Calculated properties

compound	case	functional	remark	absolute IR intensity A per cell (E-field perpendicular to the surface) [km/mol]
α-cristobalite SiO2(101) with 4.9 single silanols per nm²	band of the bend of OH bonded to Si (the higher in wavenumber of 2 such; one mode per cell) at the reacting site before the step Al-O-H* + Hf(NMe2)4 → Al-O-Hf(NMe2)3* + HNMe2 (earlier: AlMe3 monomer binds at O-H and loses Me as CH4, then H2O replaces the grafted group's Me with OH, releasing CH4 (twice)), 1.6 nm² cell	r²SCAN+rVV10	not checked against measurements	15